First-principles data

When substitutional manganese on the iridium site (next to 1 Co and 6 La) in La6Ir2CoAu in R3 (1 in 6) is calculated with SevenNet-l3i5 (machine-learned potential), the substitution energy E_sub is 2.9 eV. When In substituting for Al in HfFePtAl in F-43m (1 in 8) is calculated with r2SCAN+rVV10, the substitution energy E_sub is 1.0 eV.